First-principles data

CoPtNi6 in P4/mmm; PBE; electronic DOS in a window of about ±0.2 eV centered on the Fermi energy: 1.502 states/eV per atom; spin polarization near E_F: -74.22 %; max. atomic spin moment m_s: 1.826 μB
Pt7Sb in Fm-3m; PBE (remark: doubtful); electronic DOS in a window of about ±0.2 eV centered on the Fermi energy: 1.079 states/eV per atom
Ta2WMoP4 in Pmm2; r2SCAN; electronic DOS in a window of about ±0.2 eV centered on the Fermi energy: 0.430 states/eV per atom
Zn2SSe in Amm2; LDA; electronic DOS in a window of about ±0.2 eV centered on the Fermi energy: 0.176 states/eV per atom; mean Fermi speed: 4.193 10⁵ m/s
SnCuO2, 2D sheet; PBE+D3 (remark: doubtful); electronic DOS in a window of about ±0.2 eV centered on the Fermi energy: 0.255 states/eV per atom
HfSnP2Cl2 in Pm; PBE+D3(BJ); electronic DOS in a window of about ±0.2 eV centered on the Fermi energy: 0.420 states/eV per atom
1T-MoS2 in P-3m1; PBE+D3(BJ); electronic DOS in a window of about ±0.2 eV centered on the Fermi energy: 0.423 states/eV per atom; relative energy E_rel (reference: R3m structure): 266.8 meV per atom
Pd4Se in P-421c, +1% biaxial strain in the (001) plane; PBEsol; electronic DOS in a window of about ±0.2 eV centered on the Fermi energy: 0.472 states/eV per atom; total energy per atom referenced to zero strain: 1.319 meV per atom; average in-plane stress (σ_xx + σ_yy)/2 (tensile > 0): 1.536 GPa
AlVAs2Br2 in I-4m2, +1% biaxial strain in the (001) plane; PBEsol (remark: doubtful); electronic DOS in a window of about ±0.2 eV centered on the Fermi energy: 0.982 states/eV per atom; total energy per atom referenced to zero strain: 2.261 meV per atom; average in-plane stress (σ_xx + σ_yy)/2 (tensile > 0): 1.470 GPa
TiNbV2N4 in P3m1; LDA; electronic DOS in a window of about ±0.2 eV centered on the Fermi energy: 0.443 states/eV per atom
AgNi2Al in P3m1, -3.6% biaxial strain in the (10-10) plane; PBE; electronic DOS in a window of about ±0.2 eV centered on the Fermi energy: 0.943 states/eV per atom; mean Fermi speed: 2.594 10⁵ m/s; spin polarization near E_F: -30.54 %; max. atomic spin moment m_s: 0.263 μB; total energy per atom referenced to zero strain: 24.91 meV per atom; average in-plane stress (σ_xx + σ_yy)/2 (tensile > 0): -8.259 GPa
WMo2 in C2/m, +1% biaxial strain in the (001) plane; PBEsol; electronic DOS in a window of about ±0.2 eV centered on the Fermi energy: 0.549 states/eV per atom; total energy per atom referenced to zero strain: 4.434 meV per atom; average in-plane stress (σ_xx + σ_yy)/2 (tensile > 0): 4.744 GPa
Ag2CuSn in P2_1/m; SCAN; electronic DOS in a window of about ±0.2 eV centered on the Fermi energy: 0.244 states/eV per atom
FeSi in P63/mmc, started as wurtzite; PBEsol; electronic DOS in a window of about ±0.2 eV centered on the Fermi energy: 1.112 states/eV per atom; mean Fermi speed: 2.724 10⁵ m/s; spin polarization near E_F: -50.99 %; max. atomic spin moment m_s: 1.361 μB; relative energy E_rel (reference: P213 structure): 858.5 meV per atom
W3Ni2Al4 in C222, at 7.5 GPa; PBE; electronic DOS in a window of about ±0.2 eV centered on the Fermi energy: 0.710 states/eV per atom
ZnSiBi2 in R3m; SCAN; electronic DOS in a window of about ±0.2 eV centered on the Fermi energy: 0.253 states/eV per atom; mean Fermi speed: 5.052 10⁵ m/s
TiTaC2 in Pmmn, +2.4% uniaxial strain along [100], other dimensions held; WC; electronic DOS in a window of about ±0.2 eV centered on the Fermi energy: 0.308 states/eV per atom
TiWN2 in P-6m2, -1% biaxial strain in the (0001) plane; r2SCAN (remark: doubtful: the average over energy may be far from the value at the Fermi level itself, and can even change the other way); electronic DOS in a window of about ±0.2 eV centered on the Fermi energy: 0.391 states/eV per atom
MnSe in P6_3/mmc; PBE (remark: not the ground state; doubtful); electronic DOS in a window of about ±0.2 eV centered on the Fermi energy: 0.650 states/eV per atom; mean Fermi speed: 4.153 10⁵ m/s
TaSiC2 in P6_3mc; PBEsol; electronic DOS in a window of about ±0.2 eV centered on the Fermi energy: 0.350 states/eV per atom
TaAsF in P3m1; r2SCAN+rVV10; electronic DOS in a window of about ±0.2 eV centered on the Fermi energy: 0.274 states/eV per atom; mean Fermi speed: 7.568 10⁵ m/s
BiGaSb2Te6 in R3m, on the lattice of BiInSb2Te6; LDA; electronic DOS in a window of about ±0.2 eV centered on the Fermi energy: 0.182 states/eV per atom
Ru2Ni in C2/m, -1.5% biaxial strain in the (001) plane; RPBE; electronic DOS in a window of about ±0.2 eV centered on the Fermi energy: 1.164 states/eV per atom
ReMoS4, 2D sheet; PW91; electronic DOS in a window of about ±0.2 eV centered on the Fermi energy: 0.498 states/eV per atom